| Compound | Symmetry | Case | Functional | Remark | Result |
|---|---|---|---|---|---|
| LiNbO3-type ZnGeO₃ | #161 | - | r2SCAN meta-GGA | - | static k value 17.9 |
| davemaoite (CaSiO₃) | #221 | under uniaxial strain of -1% in the [001] direction | HSE06 hybrid DFT | - | lowest zone-center optical phonon frequency (negative if imaginary) 230.2 cm⁻¹ |
| FeB-type TiSi | - | - | HSE06 hybrid DFT | - | DOS within ~0.2 eV of EF 0.190 states/eV per atom |
| Hf3C2N | P-3m1 | - | MACE-MPA-0 (machine-learned potential) | - | Hill-averaged shear modulus GH 190.6 GPa; isotropic Young's modulus in the Voigt–Reuss–Hill (VRH) scheme 463.9 GPa; C11 544.0 GPa; C12 157.0 GPa; C13 142.6 GPa; C33 489.2 GPa |
| InSr₂BaO | #123 | - | HSE06 hybrid DFT | - | formation energy -1.28 eV per atom |
| ordered In₀.₅Al₀.₅As₀.₇₅Sb₀.₂₅ | #160 | under uniaxial strain of +1% in the [11̄00] direction | GGA-PBEsol | without LO-TO splitting | highest-frequency Γ mode without LO–TO splitting 345 cm⁻¹ |
| In₂Ga₂AsBi₃ | #25 | - | GGA-PBEsol | metallic, and in good metals electrons carry most of the heat; the lattice part leaves out scattering by electrons, so may be too high | lowest zone-center optical phonon frequency (negative if imaginary) 21.70 cm⁻¹; Tr(κL)/3 at 300 K 2.709 W m-1 K-1; directionally averaged lattice thermal conductivity at 300 K without isotope scattering 2.713 W m-1 K-1 |
| SnNbSc | #129 | - | GGA-PBEsol | - | DOS within ~0.2 eV of EF 1.031 states/eV per atom; intraband plasma frequency ωp (isotropic average) 3.460 eV; intraband plasma frequency ωp (E ∥ ab) 3.681 eV; bare c-axis plasma frequency ωp,c 2.970 eV; bulk resistivity × MFP, directional mean 11.94 10⁻¹⁶ Ω m²; basal-plane ρλ 11.34 10⁻¹⁶ Ω m² |
| NaRhSe2 | R3m | on the lattice of AgRhSe2 | HSE06 hybrid DFT | - | calculated band-gap energy 1.71 eV |
| MoTiN | #31 | - | GGA-PBEsol | - | bulk elastic modulus 270 GPa |
| ordered K₀.₅Na₀.₅ZnP | #99 | - | HSE06 hybrid DFT | - | atomic volume 21.5 Å3/atom |
| open-framework Si (Si24) | #63 | (010) in-plane biaxial strain of -1% | r2SCAN meta-GGA | - | elastic strain energy 2.507 meV/atom; ⟨σ∥⟩ (tension positive) -1.883 GPa |